First-principles data

When the V_C–V_C complex in 4H-CSi (4H polytype, charge +1, spin 1/2, on the hexagonal site of C and the quasi-cubic site of C, about Cs symmetry, nucleus: Si with 4 C at 1.88 to 1.90 Å, 3.05 Å from the atom with the most spin, mean of 2 alike) is calculated with r²SCAN on HSE06 geometries, the net spin within the atom's Voronoi cell is 0.015 electrons.
We ran r²SCAN on HSE06 geometries on Ga on Si's site next to Zn on Si's site in diamond cubic Si in Fd-3m (charge 0, spin 1/2, about Cs symmetry, nucleus: Ga with 3 Si at 2.36 to 2.38 Å, part of the defect, 4.12 Å from the atom with the most spin) (remark: probably depends on the cell's size) and found that its net spin within the atom's Voronoi cell is 0.012 electrons.
When V_O in ordered Hf0.5Zr0.5O2 in Pc (polar orthorhombic phase, Hf and Zr in alternate (001) planes, charge -1, spin 1/2, on the O site with 2 Hf and 2 Zr at a mean 2.19 Å, about C1 symmetry, nucleus: Zr with 6 O at 2.10 to 2.42 Å, with the most spin) is calculated with hybrid DFT (HSE06), the net spin within the atom's Voronoi cell is 0.296 electrons, the spin-up minus spin-down s occupation in the atom's PAW sphere is 0.021 electrons, the integrated d spin density inside the atomic PAW sphere is 0.188 electrons and the f-projected spin magnetization within the atom's PAW sphere is 0.001 electrons.
We ran PBEsol on HSE06 geometries on the N_i–H_i complex in monoclinic HfO2 in P21/c (charge +1, spin 1/2, about C1 symmetry, nucleus: Hf with 7 O at 2.07 to 2.29 Å and 1 N at 2.69 Å, 2.69 Å from the atom with the most spin) (remark: this charge is never the stable one) and found that its net spin within the atom's Voronoi cell is 0.000 electrons.
When the H_i–As_Si complex in α-quartz O2Si in P3221 (charge -1, spin 1/2, about C1 symmetry, nucleus: O with 1 Si at 1.58 Å and 1 As at 1.92 Å, 1.92 Å from the atom with the most spin) is calculated with r²SCAN on HSE06 geometries (remark: this charge is never the stable one), the net spin within the atom's Voronoi cell is 0.091 electrons.
We ran DD-PBE0 on HSE06 geometries on Ti_Si in β-N4Si3 (charge -2, spin 1, about Cs symmetry, nucleus: Si with 4 N at 1.63 to 1.76 Å, 3.0 Å from the atom with the most spin, mean of 2 alike) and found that its net spin within the atom's Voronoi cell is 0.016 electrons.
When Si_i in zinc-blende Si0.5Ge0.5 in F-43m (an ordered alloy, charge -1, spin 1/2, about C1 symmetry, nucleus: Si with 3 Ge at 2.34 to 2.56 Å and 1 Si at 2.46 Å, part of the defect, 2.55 Å from the atom with the most spin) is calculated with r²SCAN on HSE06 geometries (remark: the state is in doubt; probably depends on the cell's size), the net spin within the atom's Voronoi cell is 0.149 electrons.
We ran DD-PBE0 on HSE06 geometries on P on Si's site in Si2N2O in Cmc21 (charge -2, spin 1/2, about C1 symmetry, nucleus: Si with 1 O at 1.63 Å and 3 N at 1.72 to 1.76 Å, 3.13 Å from the atom with the most spin) (remark: this charge is never the stable one) and found that its net spin within the atom's Voronoi cell is 0.006 electrons.